DFT results

When an O atom (bonded to 1 In, 1 Ga and 1 Zn; to 2 In, 1 Ga and 1 Zn without the defect; 3.79 Å from the defect) at interstitial H (charge +1; as a hydroxyl; nearest metals Zn at 2.5 Å, Ga at 2.5 Å, In at 2.6 Å, Zn at 2.6 Å and In at 2.9 Å) in amorphous form of InGaZnO4 is calculated with DFT-r2SCAN (remark: not checked against measurements; a learned potential made the glass; includes a lasting rearrangement of the glass; without the cell's charged background, about 0.2 eV higher per unit of positive charge; with the core hole its sign may differ), the initial-state O 1s binding-energy shift (relative to its element's mean in the defect-free film) is -0.26 eV and the initial-state O 1s binding-energy shift (relative to the same atom without the defect) is -0.16 eV.